{"formula": "RbSeO2F", "sg": "P21/m", "xc": "BSE on r2SCAN", "F K-edge XLD [Mb]": 5.99, "Bethe-Salpeter exciton binding energy Eb of the first F 1s absorption peak [eV]": 3.9}
{"formula": "monoclinic potassium tetrafluoropalladate(II)", "sg": "No. 12", "xc": "BSE on r2SCAN", "F K-edge XLD [Mb]": 2.02, "Bethe-Salpeter exciton binding energy Eb of the first F 1s absorption peak [eV]": 4.3}
{"formula": "tetragonal AlSr3O4F", "sg": "No. 140", "xc": "BSE on r2SCAN", "F K-edge XLD [Mb]": 3.02, "Bethe-Salpeter exciton binding energy Eb of the first F 1s absorption peak [eV]": 0.4}
{"formula": "Rb2PdCl3F", "sg": "Amm2", "xc": "BSE on r2SCAN", "F K-edge XLD [Mb]": 3.51, "Bethe-Salpeter exciton binding energy Eb of the first F 1s absorption peak [eV]": 3.0}
{"formula": "Cs2AgGaF6", "sg": "R-3m", "xc": "BSE on r2SCAN", "F K-edge XLD [Mb]": 1.10, "Bethe-Salpeter exciton binding energy Eb of the first F 1s absorption peak [eV]": 0.5}
{"formula": "orthorhombic HgNaF3", "sg": "No. 62", "xc": "BSE on r2SCAN", "F K-edge XLD [Mb]": 1.48, "Bethe-Salpeter exciton binding energy Eb of the first F 1s absorption peak [eV]": 0.6}
{"formula": "tetragonal AgBaSeF", "sg": "No. 129", "xc": "BSE on r2SCAN", "F K-edge XLD [Mb]": 0.50, "Bethe-Salpeter exciton binding energy Eb of the first F 1s absorption peak [eV]": -0.6}
{"formula": "Na2LiBe2F7", "sg": "P-421m", "xc": "BSE on r2SCAN", "F K-edge XLD [Mb]": 0.55, "Bethe-Salpeter exciton binding energy Eb of the first F 1s absorption peak [eV]": 1.2}
{"formula": "tetragonal Rb2GeBr2F4", "sg": "No. 139", "xc": "BSE on r2SCAN", "F K-edge XLD [Mb]": 2.23, "Bethe-Salpeter exciton binding energy Eb of the first F 1s absorption peak [eV]": 3.4}
{"formula": "rhombohedral strontium hexafluorogermanate", "sg": "No. 148", "xc": "BSE on r2SCAN", "F K-edge XLD [Mb]": 0.10, "Bethe-Salpeter exciton binding energy Eb of the first F 1s absorption peak [eV]": 3.6}
{"formula": "rhombohedral lithium hexafluorotantalate", "sg": "No. 148", "xc": "BSE on r2SCAN", "F K-edge XLD [Mb]": 0.15, "Bethe-Salpeter exciton binding energy Eb of the first F 1s absorption peak [eV]": 4.7}
{"formula": "monoclinic OsRb2O2F4", "sg": "No. 12", "xc": "BSE on r2SCAN", "F K-edge XLD [Mb]": 2.64, "Bethe-Salpeter exciton binding energy Eb of the first F 1s absorption peak [eV]": 2.1}
{"formula": "orthorhombic PdMgCsF5", "sg": "No. 74", "xc": "BSE on r2SCAN", "F K-edge XLD [Mb]": 1.90, "Bethe-Salpeter exciton binding energy Eb of the first F 1s absorption peak [eV]": 3.8}
{"formula": "SbF3", "sg": "Ama2", "xc": "BSE on r2SCAN", "F K-edge XLD [Mb]": 2.13, "Bethe-Salpeter exciton binding energy Eb of the first F 1s absorption peak [eV]": 2.7}
{"formula": "orthorhombic ZnAlF5·2H2O", "sg": "No. 74", "xc": "BSE on r2SCAN", "F K-edge XLD [Mb]": 0.59, "Bethe-Salpeter exciton binding energy Eb of the first F 1s absorption peak [eV]": 0.5}
{"formula": "cubic RhRb3F6", "sg": "No. 225", "xc": "BSE on r2SCAN", "F K-edge XLD [Mb]": 0.00, "Bethe-Salpeter exciton binding energy Eb of the first F 1s absorption peak [eV]": 4.4}